Compound	System	Method	Remark	Uptake rate ratio, Ru(0001) versus H-terminated SiC (log10), at 150 °C	Uptake rate ratio, Ru(0001) versus H-terminated SiC (log10), at 250 °C	Uptake rate ratio, Ru(0001) versus H-terminated SiC (log10), at 350 °C
bare Ru(0001) versus 4H-SiC(0001), with one H on each top Si atom	initial uptake of tricarbonyl(2,3-dimethylbutadiene)ruthenium with no inhibitor, 10 Pa precursor partial pressure	transition-state theory on optB88-vdW//r2SCAN+rVV10 (no better than guessing on published processes)	r2SCAN+rVV10 missed its lab check on sticking probabilities; first steps on ideal surfaces, not a film's selectivity; this approach missed its lab check on selectivity; uptake on Ru(0001) may be too high	17.1	14.6	12.9